Simulation summary

TaW in R3 by vdW-DF-cx (remark: doubtful: it includes the strain energy of another functional's geometry) → enthalpy of mixing ΔH_mix with respect to pure Pm-3n tantalum and Pm-3n tungsten -15.06 meV per atom